First-principles data

1. Zr5Sn2Si (No. 140): DFT (r2SCAN) B_0 118 GPa
2. CsK3Sn2Cl8 (No. 1): DFT (r2SCAN) B_0 13 GPa
3. Ni16CdGe15 (Pm): DFT (r2SCAN) B_0 146 GPa
4. LiSc6RhBr12 (No. 148): r2SCAN+rVV10 B_0 30 GPa
5. KGeTaO5 (Pna21): DFT (r2SCAN) B_0 70 GPa
6. BaW4B4 (No. 121): DFT (r2SCAN) B_0 55 GPa
7. Pt5Au (Pmmn): DFT (r2SCAN) B_0 237 GPa
8. Ba5Sc2Nb14O23F2 (No. 139): DFT (r2SCAN) B_0 162 GPa
9. Th2Tc3CoSi4 (No. 68): DFT (r2SCAN) B_0 158 GPa
10. Ba2AlNbO6 (R-3m): DFT (r2SCAN) B_0 140 GPa
11. NiRh3Si4 (No. 146): DFT (r2SCAN) B_0 233 GPa
12. TaReIr2 (No. 25): DFT (r2SCAN) B_0 342 GPa
13. La6Pt4Sn3 (No. 140): DFT (r2SCAN) B_0 56 GPa
14. Lu2MgHfO6 (No. 148): DFT (r2SCAN) B_0 168 GPa
15. YMnBi2 (No. 164): DFT (r2SCAN) B_0 54 GPa
16. TaMoFeCoSi2 (No. 31): r2SCAN+rVV10 B_0 238 GPa